| Formula | Space group | System | Theory | Remark | Isotropic hyperfine coupling constant of ⁶⁷Zn [MHz] | Axial hyperfine parameter b(⁶⁷Zn) (where A∥ = a + 2b) [MHz] |
|---|---|---|---|---|---|---|
| wurtzite ZnO | P63mc | vacancy of O next to a vacancy of O, charge +1, spin 1/2, about C1 symmetry, nucleus: Zn with 3 O at 1.94 to 1.95 Å, with the most spin | DD-PBE0 on HSE06 geometries | this charge is never the stable one; the isotropic part lacks core polarization | 100 | 6.49 |